Simulation summary

Formula, Space group, Case, Method, Remark, Result
tetragonal Ti4CoCu8Al3, "P4/mmm, no. 123", (001) in-plane biaxial strain of -0.8%, PBEsol, -, mean density of states in a window of roughly ±0.4 eV centred on EF 0.787 states/eV per atom; electron spin polarization in an energy window around EF -11.55 %; largest on-site spin moment 1.289 μ_B; E(ε) − E(0) 0.589 meV per atom; average in-plane stress (σxx + σyy)/2 (tensile > 0) -0.757 GPa
trigonal CoNi4Cu4In3, "P3m1, no. 156", at a pressure of 3 GPa, PBEsol, -, mean density of states in a window of roughly ±0.4 eV centred on EF 0.704 states/eV per atom; electron spin polarization in an energy window around EF -35.39 %; largest on-site spin moment 1.633 μ_B
cubic YV4Cu3O12, "Im-3, no. 204", -, PBEsol, -, mean density of states in a window of roughly ±0.4 eV centred on EF 0.385 states/eV per atom; electron spin polarization in an energy window around EF 15.11 %; largest on-site spin moment 0.187 μ_B
orthorhombic BaPb6, "Cmcm, no. 63", -, r2SCAN+rVV10, -, mean density of states in a window of roughly ±0.4 eV centred on EF 0.448 states/eV per atom
orthorhombic Nb6MoPd, "Fmmm, no. 69", -, vdW-DF3-opt2, -, mean density of states in a window of roughly ±0.4 eV centred on EF 0.885 states/eV per atom
tetragonal ordered Zr0.5Ti0.5Ir2Cu, "P4/mmm, no. 123", -, PBEsol, -, mean density of states in a window of roughly ±0.4 eV centred on EF 0.714 states/eV per atom
orthorhombic Hf4Ni4BiSb3, "Fmm2, no. 42", -, OFR2, -, mean density of states in a window of roughly ±0.4 eV centred on EF 0.584 states/eV per atom
orthorhombic TaW3S4Se4, "Imm2, no. 44", (010) in-plane biaxial strain of -0.8%, HSE06+D3(BJ), -, mean density of states in a window of roughly ±0.4 eV centred on EF 0.207 states/eV per atom; E(ε) − E(0) 2.147 meV per atom; average in-plane stress (σxx + σyy)/2 (tensile > 0) -2.433 GPa
ZrPtGe, Pnma, +1% biaxial strain in the (001) plane, LAK, -, mean density of states in a window of roughly ±0.4 eV centred on EF 0.236 states/eV per atom
triclinic C24H12Cl4N4O2S8, "P-1, no. 2", at a pressure of 1 GPa, r2SCAN+D3(BJ), -, mean density of states in a window of roughly ±0.4 eV centred on EF 0.074 states/eV per atom
triclinic Sr4Ru2CoNiSi4, "P1, no. 1", -, r2SCAN, -, mean density of states in a window of roughly ±0.4 eV centred on EF 0.576 states/eV per atom; relative energy vs. I-42m ordering 4.953 meV per atom
triclinic PdPt3Si4, "P-1, no. 2", "uniaxial ε_[100] = -4.5%, ε⊥ = 0", HISS+SOC, -, mean density of states in a window of roughly ±0.4 eV centred on EF 0.187 states/eV per atom
YFeCd5, P4/mmm, -1.6% biaxial strain in the (110) plane, r2SCAN, not the ground state, mean density of states in a window of roughly ±0.4 eV centred on EF 0.593 states/eV per atom; largest on-site spin moment 2.846 μ_B
orthorhombic W2MoReSe8, "Imm2, no. 44", "+3% biaxial strain in (010), no Poisson relaxation", optB88-vdW, -, mean density of states in a window of roughly ±0.4 eV centred on EF 0.287 states/eV per atom
monoclinic TaB2F8, "C2/m, no. 12", -, OFR2, -, mean density of states in a window of roughly ±0.4 eV centred on EF 0.525 states/eV per atom
orthorhombic HfIr6Sn, "Amm2, no. 38", -, TASK, -, mean density of states in a window of roughly ±0.4 eV centred on EF 0.667 states/eV per atom
orthorhombic Pd7Ge4, "Imm2, no. 44", -, PBEsol, -, mean density of states in a window of roughly ±0.4 eV centred on EF 0.336 states/eV per atom
cubic Zr4Ni5Au3Sn4, "P-43m, no. 215", -, r2SCAN+rVV10, doubtful, mean density of states in a window of roughly ±0.4 eV centred on EF 0.349 states/eV per atom
monoclinic VMo3S7Se, "Cm, no. 8", with the lattice vectors of TaMo3S7Se, HSE06+D3(BJ), -, mean density of states in a window of roughly ±0.4 eV centred on EF 0.185 states/eV per atom
monoclinic FeZn13, "C2/m, no. 12", (001) in-plane biaxial strain of +2.4%, r2SCAN+rVV10, -, mean density of states in a window of roughly ±0.4 eV centred on EF 0.273 states/eV per atom
tetragonal AuAlF5, "P4/n, no. 85", -, LDA, "doubtful: differences from other cells or methods may come from unequal k-meshes, smearings or other settings", mean density of states in a window of roughly ±0.4 eV centred on EF 0.273 states/eV per atom
orthorhombic Zr2TiCo3Cu6, "Fmmm, no. 69", -, optB88-vdW, -, mean density of states in a window of roughly ±0.4 eV centred on EF 0.394 states/eV per atom
orthorhombic CsUTiTe5, "Pmma, no. 51", (001) in-plane biaxial strain of +1.6%, r2SCAN, -, mean density of states in a window of roughly ±0.4 eV centred on EF 0.526 states/eV per atom; electron spin polarization in an energy window around EF 44.86 %; largest on-site spin moment 2.268 μ_B; average in-plane stress (σxx + σyy)/2 (tensile > 0) 0.748 GPa
orthorhombic Fe6In2SnPb3, "Imm2, no. 44", at a pressure of 9 GPa, HSE06, not the ground state, mean density of states in a window of roughly ±0.4 eV centred on EF 0.324 states/eV per atom; electron spin polarization in an energy window around EF -6.23 %; largest on-site spin moment 2.850 μ_B